Calculated properties

Formula; Symmetry; Theory; Result
Ba2BiO4; P1, no. 1; DFT (r2SCAN); "elastic constant C11 124 GPa; elastic constant C12 68.4 GPa; elastic constant C13 63.9 GPa; elastic constant C22 128 GPa; elastic constant C23 66.0 GPa; elastic constant C33 164 GPa"
FePtAu2; P4mm, no. 99; DFT (r2SCAN); "elastic constant C11 259 GPa; elastic constant C12 127 GPa; elastic constant C13 150 GPa; elastic constant C33 199 GPa; elastic constant C44 40.7 GPa; elastic constant C66 28.3 GPa"